Calculated properties

## BiAuO(SO4) in P-1
r2SCAN+rVV10 results
density: 7.19 g/cm³
energy above competing phases: 98 meV/atom
cohesive energy: 4.13 eV/atom

## CrGaGeS5 in P1, No. 1
r2SCAN+rVV10 results
density: 3.55 g/cm³
energy above competing phases: 15 meV/atom
cohesive energy: 4.01 eV/atom

## Mo6TiSe6S2 in R-3, No. 148
DFT (r2SCAN) results
density: 6.66 g/cm³
energy above competing phases: 64 meV/atom
cohesive energy: 4.68 eV/atom
states at Fermi level: 0.29 per eV per atom

## KAlBi in C2/c
DFT (r2SCAN) results
density: 4.34 g/cm³
energy above competing phases: 72 meV/atom
cohesive energy: 2.53 eV/atom
states at Fermi level: 0.17 per eV per atom

## Na2AgLuBr6 in P-31c, no spin
r2SCAN+rVV10 results
density: 4.60 g/cm³
cohesive energy: 3.50 eV/atom

## WIr2Te6 in P-1, No. 2
r2SCAN+rVV10 results
density: 9.70 g/cm³
energy above competing phases: 36 meV/atom
cohesive energy: 4.52 eV/atom
states at Fermi level: 0.27 per eV per atom

## YCo2Cu3 in Cmmm
DFT (r2SCAN) results
density: 7.75 g/cm³
energy above competing phases: 69 meV/atom
cohesive energy: 4.30 eV/atom
states at Fermi level: 0.43 per eV per atom

## Y8Si in P4/mmm, No. 123
DFT (r2SCAN) results
density: 4.08 g/cm³
energy above competing phases: 203 meV/atom
cohesive energy: 4.21 eV/atom
states at Fermi level: 0.96 per eV per atom

## ZrTe in I4_1md, No. 109
DFT (r2SCAN) results
density: 7.47 g/cm³
energy above competing phases: 13 meV/atom
cohesive energy: 5.01 eV/atom
states at Fermi level: 0.06 per eV per atom

## Cu4WO5 in P42/mcm
DFT (r2SCAN) results
density: 6.70 g/cm³
cohesive energy: 4.97 eV/atom
states at Fermi level: 0.076 per eV per atom

## Sn4CrNb in F222, No. 22
DFT (PBEsol) results
density: 8.37 g/cm³
energy above competing phases: 60 meV/atom
states at Fermi level: 0.59 per eV per atom

## VS in P6_3/mmc, No. 194
r2SCAN+rVV10 results
density: 4.46 g/cm³
cohesive energy: 5.34 eV/atom
measured: density 4.89 g/cm³ (hexagonal, theoretical density)

## SrPtAs2O5 in Pnma
DFT (r2SCAN) results
density: 5.83 g/cm³
energy above competing phases: 42 meV/atom
cohesive energy: 4.76 eV/atom

## VInI3 in Pnma, No. 62
r2SCAN+U+rVV10 results
density: 5.37 g/cm³
energy above competing phases: 82 meV/atom

## Sn2SrO5 in P4_2/mnm, No. 136
DFT (r2SCAN) results
density: 5.35 g/cm³
energy above competing phases: 300 meV/atom
cohesive energy: 4.77 eV/atom

## Sb2Po2Se in R-3m, No. 166
r2SCAN+D4 results
density: 7.58 g/cm³
energy above competing phases: -12 meV/atom
states at Fermi level: 0.00 per eV per atom

## CoZn2CaTe4 in Pmn2_1, No. 31
DFT (r2SCAN) results
density: 5.27 g/cm³
energy above competing phases: 69 meV/atom
cohesive energy: 3.08 eV/atom

## CoLa2Sb3 in Ibca, No. 73
r2SCAN+rVV10 results
density: 6.95 g/cm³
energy above competing phases: 88 meV/atom
cohesive energy: 4.60 eV/atom
states at Fermi level: 0.33 per eV per atom

## In2Ge2Te5 in P1, No. 1
r2SCAN+rVV10 results
density: 5.84 g/cm³
energy above competing phases: 34 meV/atom
cohesive energy: 3.12 eV/atom

## Ni4Pd13Sn3 in P4/mmm
DFT (r2SCAN) results
density: 11.05 g/cm³
energy above competing phases: 40 meV/atom
cohesive energy: 4.36 eV/atom
states at Fermi level: 0.56 per eV per atom

## ZrNbMoN2 in P4/nmm
DFT (r2SCAN) results
density: 8.31 g/cm³
cohesive energy: 6.74 eV/atom
states at Fermi level: 0.377 per eV per atom

## WTi5 in C2/m, No. 12
DFT-LDA results
density: 7.47 g/cm³
energy above competing phases: 62 meV/atom
states at Fermi level: 1.43 per eV per atom

## PtMn2SrTe6 in C2/m, No. 12
DFT (r2SCAN) results
density: 6.75 g/cm³
energy above competing phases: 62 meV/atom
cohesive energy: 3.47 eV/atom
states at Fermi level: 0.31 per eV per atom

## Bi2Ag4Mg in P4_2/mnm, No. 136
r2SCAN+rVV10 results
density: 9.24 g/cm³
energy above competing phases: 142 meV/atom
cohesive energy: 2.73 eV/atom
states at Fermi level: 0.24 per eV per atom